K2PdI4 (P4/mmm) by r2SCAN+rVV10 => crystallographic density D$_x$ 4.05 g cm⁻³, formation energy with respect to competing phases 34 meV atom⁻¹, cohesive energy 2.78 eV/atom
monoclinic AgZnPO$_4$ (silver zinc phosphate) (P2$_1$/c) by r2SCAN meta-GGA => crystallographic density D$_x$ 4.53 g cm⁻³, formation energy with respect to competing phases -9 meV atom⁻¹, cohesive energy 4.53 eV/atom
monoclinic Ta$_2$O$_5$ (ditantalum pentoxide) (C2) by r2SCAN meta-GGA => crystallographic density D$_x$ 9.34 g cm⁻³, formation energy with respect to competing phases 413 meV atom⁻¹, cohesive energy 6.98 eV/atom; vs experimental value: Ta2O5 (phase not stated): density = 8.02 g/cm³; Ta2O5 (rhombic): cohesive energy = 7.1745 eV per atom (0 K)
monoclinic TlGeI$_2$Cl (Pc) by r2SCAN+rVV10 => crystallographic density D$_x$ 5.21 g cm⁻³, formation energy with respect to competing phases 38 meV atom⁻¹, cohesive energy 2.78 eV/atom
triclinic Ta(TeO$_3$)$_2$Cl (P$\bar{1}$) by r2SCAN+rVV10 => crystallographic density D$_x$ 5.63 g cm⁻³, formation energy with respect to competing phases 11 meV atom⁻¹, cohesive energy 4.97 eV/atom
orthorhombic ZnIn$_2$SnN$_4$ (Pmn2$_1$) by r2SCAN meta-GGA => crystallographic density D$_x$ 6.72 g cm⁻³, formation energy with respect to competing phases 6 meV atom⁻¹, cohesive energy 3.67 eV/atom
rhombohedral KSnP (R$\bar{3}$m) by r2SCAN+rVV10 => crystallographic density D$_x$ 3.61 g cm⁻³, cohesive energy 3.10 eV/atom
BiSiTe3 (R-3) by rev-vdW-DF2 => crystallographic density D$_x$ 6.17 g cm⁻³, formation energy with respect to competing phases -48 meV atom⁻¹